Calculated properties

compound, space group, system, theory, remark, result
the transition state of the gas-phase ligand exchange MoO2Cl2 + SiH3N(CH3)2 → MoO2(N(CH3)2)Cl + SiH3Cl, -, singlet path, ωB97X-D3(BJ), -, bond-forming Si···Cl distance 2.15 angstrom; Si–Cl Mayer bond order (forming bond) 0.85
the gas-phase dissociative electron attachment e⁻ + ZnCl(Me-amd) → ZnCl⁻ + Me-amd, -, "Me-amd: N,N'-dimethylacetamidinato", r²SCAN-D4//ωB97X-D3(BJ), not checked against measurements, thermodynamic threshold (T = 0 K) 1.46 eV
adsorption system AlH2(N(CH3)2) on molybdenum (110), -, -, optB88-vdW//rev-vdW-DF2, the same calculation in rev-vdW-DF2 missed its lab check on binding energies, Gibbs adsorption energy within the harmonic approximation at 200 °C and 10 Pa -1.70 eV; Gibbs adsorption energy within the harmonic approximation at 300 °C and 10 Pa -1.42 eV; Gibbs adsorption energy within the harmonic approximation at 400 °C and 10 Pa -1.14 eV
gaseous LuF2, -, name: lutetium difluoride, ωB97X-D3(BJ), -, net atomic charge of lutetium in the Hirshfeld scheme 0.72 e; q_Hirshfeld per F atom -0.36 e; Hirshfeld spin on Lu 0.97; Hirshfeld spin population per F atom 0.01
2H-AlN, -, "Bi on Al's site, neutral, 1e20 defects/cm³", HSE06 (partly with r²SCAN force constants) + T-matrix and Boltzmann transport, the same calculation in r2SCAN missed its lab check, κ_lat perpendicular to c at 300 K 93.9 W/(m·K); phonon thermal conductivity parallel to the c-axis at T = 300 K 97.8 W/(m·K)
amorphous SiO2 with a surface OH density of 4.1 nm⁻², -, "C atom (in C4H8O; bonded to H, O and C, and to O of the surface) of reacted butanal (inserted into a surface Si-O bond), θ = 0.69 nm⁻²", r²SCAN ΔSCF on r²SCAN+rVV10 geometries, "not checked against measurements; one small patch, and a learned potential made the glass; the surface is metastable, as it has a lower form; other products may be lower", "core-level C 1s binding-energy shift (relative to C bonded to H, O and C in gaseous butanal) 0.37 eV; initial-state part of the C 1s shift (relative to C bonded to H, O and C in gaseous butanal) 1.73 eV; final-state (screening) part of the C 1s shift (relative to C bonded to H, O and C in gaseous butanal) -1.36 eV"
W-substitutional Co in freestanding ML 2H-WS2, -, -, dielectric-dependent range-separated hybrid r²SCAN, such values missed their lab check, (+/0) defect level above the top of the valence band 0.70 eV; (+/0) defect level below the bottom of the conduction band 2.23 eV; vacuum-referenced (+1/0) charge transition level -5.73 eV; (0/−) defect level above the top of the valence band 1.72 eV; (0/−) defect level below the bottom of the conduction band 1.21 eV; vacuum-referenced (0/-1) charge transition level -4.71 eV
amorphous In-Ga-Zn oxide (In:Ga:Zn = 1:3:2), -, "In atom (neighbours O at 2.06, 2.07, 2.14, 2.16 and 2.34 Å; nearest metal In at 3.34 Å; 3.65 Å from the defect) at an O vacancy holding one H (charge 0; as H on metal; the missing O was bonded to 2 Ga and 1 Zn; nearest metals Ga at 1.7 Å, Zn at 1.9 Å, Ga at 1.9 Å, Ga at 2.9 Å and Zn at 3.5 Å)", LAK on r²SCAN geometries, a learned potential made the glass; this form is never the stable one in HSE06, s-projected atomic spin population (PAW sphere) 0.001 electrons; p-orbital spin population in the atom's PAW sphere 0.001 electrons; on-site d spin population (PAW sphere) 0.000 electrons
gas-phase dissociative ionization e⁻ + BHEt2 → BHEt + C2H5⁺ + 2 e⁻, -, -, PBE0-D3(BJ)//ωB97X-D3(BJ), not checked against measurements, thermodynamic threshold (T = 0 K) 12.32 eV
N_O in amorphous In-Ga-Zn-O (In:Ga:Zn = 10:1:1), -, "oxygen position formerly bound to one gallium (1.87 Å) and two indium atoms (2.19, 2.31 Å)", HSE06, "a learned potential made the glass; not checked against measurements, and a related check on crystals missed; one site in one model", (+/−) defect level above the top of the valence band 1.70 eV
a free-standing (111) film of 2 cation layers cut from monoclinic (P21/c) HfO2, -, with 4 H2O taken up on each face per 49 Å² cell, r²SCAN+rVV10, not checked against measurements, "avg. M–OH bond length (surface OH, bound to 2 cations) 2.14 angstrom; average Bader charge of surface OH bonded to 2 cations -0.69 e; ⟨M–H2O⟩ bond length for surface H2O on 1 metal center 2.37 angstrom; average net charge from Bader analysis of surface H2O coordinated to 1 metal center 0.01 e"
monoclinic ZrO2, "P2_1/c, no. 14", "point defect Ti_Zr, charge +2, spin 1, about C1 symmetry, nucleus: O with 1 Ti at 2.11 Å and 2 Zr at 2.27 to 2.33 Å, with the most spin", DD-PBE0 on HSE06 geometries, "a lower, rearranged state exists", isotropic part of the ¹⁷O hyperfine tensor -21.8 MHz; ¹⁷O dipolar hyperfine coupling T (A∥ = a_iso + 2T) -61.1 MHz; eQV_zz/h at the ¹⁷O nucleus -13.7 MHz; Voronoi spin population of the atom 0.829 electrons
HfSi, Pnma, Hf vacancy, r2SCAN, not checked against measurements, ΔV_m (b axis) 6.2 Å^3; harmonic transition state theory (hTST) attempt frequency for jumps along b 18 THz; unstable-mode frequency (magnitude) at the saddle point for diffusion along the b axis 2.4 THz
TiN(100) (clean surface), -, "bis(cyclopentadienyl)dihydridomolybdenum adsorbed on a full inhibitor layer of aniline (bound by aniline → C6H6N* + ½ H2; 4.5 per nm²), 1.78 nm² of surface per supercell", r²SCAN+rVV10, its electronic state is in doubt, d_min(Mo_molecule–H_inhibitor) 3.26 angstrom; h(Mo) of the precursor above the uppermost heavy atom of the unperturbed layer 3.7 angstrom; Bader charge of the adsorbate 0.02 e
wurtzite AlN with Mg on 16.7% of the cation sites and Hf on 16.7% of the cation sites, -, "(0001) film at +2% biaxial strain, one quasi-random Al32Mg8Hf8N48 cell", LDA, not checked against measurements, "ε_11^S (static, ⊥ c) 9.55; clamped static relative permittivity along the c axis 14.48"
wurtzite GaN, "P6_3mc, no. 186", "point defect Ga_i, total magnetic moment 0 μB for q = +3 and 1 μB for q = +2", HSE06, -, mass-weighted atomic displacement between the relaxed +3 and +2 charge states 2.92 amu^½ Å; maximum atomic displacement between charge states +3 and +2 0.17 angstrom
gas-phase ion-pair formation e⁻ + GaMe2(NMe3) → GaMe(NMe3)⁺ + CH3⁻ + e⁻, -, -, B2GP-PLYP-D3(BJ)//ωB97X-D3(BJ), not checked against measurements, thermodynamic threshold (T = 0 K) 7.99 eV
amorphous oxide of In and Ga in the atomic ratio 2:1, -, "O atom (bonded to 4 In; 3.26 Å from the defect) (the lower in coupling of 2 such) at interstitial H (charge +1; as a hydroxyl; nearest metals In at 2.4 Å, In at 2.6 Å, In at 2.7 Å, In at 2.7 Å and Ga at 2.9 Å)", r2SCAN, such values missed their lab check; a learned potential made the glass, ¹⁷O quadrupolar coupling constant C_Q -2.13 MHz; η_Q 0.15
α-AlF3(01-12) at its fivefold site, -, "reaction Al(Me2amd)2* + F* + H(Me2amd)(g) → Al(Me2amd)3* + HF(g) (Me2amd = N,N'-dimethylacetamidinate) at a top Al atom (originally bonded to 5 F), 1.92 nm² cell", ωB97M-V//r²SCAN+rVV10, not checked against measurements; a state may be metastable, reaction energy of the ligand's uptake 0.77 eV
bare Mo(110) versus α-cristobalite SiO2(101) with 4.9 single silanols per nm², -, "initial uptake of MoO2Cl2 after the inhibitor (dimethylamino)trimethylsilane (100 Pa; a layer with a one-molecule gap in each cell wherever it stays), precursor at 10 Pa", transition-state theory on rev-vdW-DF2//r²SCAN+rVV10 (no better than guessing on published processes), "this method missed its lab check on sticking probabilities; first steps on ideal surfaces, not a film's selectivity; this approach missed its lab check on selectivity; uptake on Mo(110) may be too high; uptake on hydroxylated cristobalite may be too high", log10 of the uptake rate on Mo(110) over that on hydroxylated cristobalite (250 °C) 6.9; log10 of the uptake rate on Mo(110) over that on hydroxylated cristobalite (400 °C) 6.5; log10 of the uptake rate on Mo(110) over that on hydroxylated cristobalite (550 °C) 6.2
SiClF(ads) → SiF(ads) + Cl(ads) on Ti5Si3(0001) with mixed Si/Ti termination, -, -, rev-vdW-DF2, "this method missed its lab check; the program warned about an electronic state; the barrier may be too low, as DFT didn't follow the whole path", E_a from the adsorbed reactant 0.49 eV
"Al0.83Sc0.17N (wurtzite), Gd content 4.17% of cation sites", -, "stress-free, Al38Sc8Gd2N48 SQS supercell, one configuration", HSE06, this method missed its lab check; 4f levels left out, theoretical VBM–CBM gap (counting any defect levels) 4.89 eV
interstitial O atom in the vicinity of the a-Al2O3/a-InGa3Zn2O8 interface, -, "d = 2.9 Å from interface 2 into a-Al2O3, bonding: 4 Al (q = +2), 3 Al (q = -2)", HSE06, one site in one model; a metastable level; the glass itself may hold the carrier; this method missed its lab check, "(0/-1) charge transition level above the VBM of amorphous Al2O3 1.77 eV; E_C − E_t (0/-1, a-Al2O3) 3.67 eV; (-1/-2) charge transition level above the VBM of amorphous InGa3Zn2O8 1.86 eV; E_C − E_t (-1/-2, a-InGa3Zn2O8) 1.00 eV; (-1/-2) charge transition level above the VBM of amorphous Al2O3 1.54 eV; E_C − E_t (-1/-2, a-Al2O3) 3.90 eV"
cubic W, "Im-3m, no. 229", "vacancy-mediated Na diffusion, W-site substitutional–vacancy pair, vacancy also on the W site", RPBE on r²SCAN geometries, not checked against measurements, E_m (3D) 1.65 eV; energy of the highest solute–vacancy exchange transition state above the lowest-energy solute–vacancy pair 0.39 eV; solute–vacancy binding enthalpy at 0 K (positive when the pair is bound) 0.29 eV